Task: estimate the transition-state theory on r2SCAN+rVV10 result for one He atom in a-CaMgSi₂O₆ (one amorphous cell, at the diffusion path's bottleneck, nearest atom 1.92 Å from its center in the gas-free matrix, minimum penetrant–matrix distance He–Ca 2.14 Å) (remark: not checked against measurements; a learned potential made the glass; bonds of the glass change; what the saddle joins is unconfirmed; the barrier is only a lower bound for its path; uncertain by an order of magnitude or more; a real film may be far more permeable).
Answer: log10 P at 25 °C for that cell (dilute-gas permeability P in mol/(m·s·Pa)) -28.8, log10 P at 200 °C for that cell (dilute-gas permeability P in mol/(m·s·Pa)) -23.1, log10 P at 400 °C for that cell (dilute-gas permeability P in mol/(m·s·Pa)) -20.2 and log10 P at 900 °C for that cell (dilute-gas permeability P in mol/(m·s·Pa)) -17.3

Task: estimate the HSE result for the Hf_Al–N_O center in alpha-aluminum oxide (charge +1, spin 1/2, about C1 symmetry, nucleus: Al with 5 O at 1.86 to 2.00 Å and 1 N at 1.91 Å, 1.91 Å from the atom with the most spin) (remark: the isotropic part lacks core polarization).
Answer: ²⁷Al isotropic hyperfine coupling constant -19.6 MHz and axial part b of the aluminum-27 hyperfine interaction (A∥ = A_iso + 2b) 1.32 MHz

Q: What does PBEsol ΔSCF on r2SCAN geometries give for the Be_Ga–S_O center in beta-gallium(III) oxide (charge +3, on the O site with 4 Ga at 1.87 to 2.07 Å and the Ga site with 6 O at 1.94 to 2.07 Å, atom: Be with 3 O at 1.58 to 1.65 Å and 1 S at 2.12 Å, part of the defect) (remark: such values missed their lab check, which had only other elements)?
A: The Be 1s XPS chemical shift vs. Be on the Ga site (q = -1) is 1.61 eV.

Task: estimate the r2SCAN+rVV10 result for the band of the C-H stretch of CH2 bonded to three Ru (the higher in wavenumber of 2 such; one mode per cell) at the reacting site after the step Me* → CH2* + H* (earlier: Me is adsorbed alone) on pristine Ru(0001) slab (1.0 nm² surface cell) (remark: not checked against measurements; the product may have lower forms).
Answer: IR band intensity per simulation cell (electric field along the surface normal) 1.0 km/mol